First-principles data

We ran DFT (PBEsol) on RbKMnF4 (I4mm) and found that its conduction-band effective mass is 0.50 m_0.